DFT results

Al4 As2 Ga1 In1 P4 (Cm, monoclinic)
functional: DFT-r2SCAN
atomic volume: 22.0 A^3/atom

Ba2Mg5Si3 (P4mm)
functional: DFT-PBEsol
reflectivity at 589 nm: 52.70 %
refractive index at 589 nm: 3.837
imaginary refractive index (589 nm): 3.009
refractive index at 193 nm: 0.595
imaginary refractive index (193 nm): 1.777

Gd1 Sn1 (Pm-3m, cubic)
functional: DFT-r2SCAN
atomic volume: 27.5 A^3/atom

Ge3 Nb5 (I4/mcm, tetragonal)
functional: DFT-r2SCAN
N(E) within ~0.4 eV of E<sub>F</sub>: 0.414 states/eV per atom